## Ag2F4Ni (space group Pbam)
r2SCAN results
magnetic moment: 0.00 μB/atom

## L12 Al3Ti, Co interstitial defect
r2SCAN results
binding energy of one added Co atom: -1.16 eV
volume that one added Co atom takes up: 13.7 Å³
change of the cell's net moment with one Co atom added: 0.00 μB